{"compound": "monoclinic HfO2", "space_group": "P21/c", "system": "In on Hf's site next to Ti on Hf's site, charge -1", "method": "r2SCAN meta-GGA", "remark": "such values missed their lab check, which had only other elements", "Hf 4f E_B(defective) − E_B(pristine) in the initial-state picture for an atom 3.1 Å from the defect centre [eV]": -0.14, "Hf 4f E_B(defective) − E_B(pristine) in the initial-state picture for an atom 4.3 Å from the defect centre [eV]": -0.25}